First-principles data

| formula | space group | case | method | remark | ΔE$_f$ [eV/atom] |
|---|---|---|---|---|---|
| ReMo2S4Se2 | Cm, #8 | 2D sheet, 1 monolayer | r2SCAN+D3(BJ) | - | -0.7 |
| ilmenite-type magnesium metastannate | R$\bar{3}$ | - | PBEsol+D3 | doubtful: it includes the strain energy of another functional's geometry | -2.3 |